{"formula": "Pb7Ge5O16", "sg": "No. 6", "xc": "DFT-r2SCAN", "mean bond length at the Pb site for 3-fold coordination [Å]": 2.238, "mean bond length at the Ge site for 3-fold coordination [Å]": 1.953}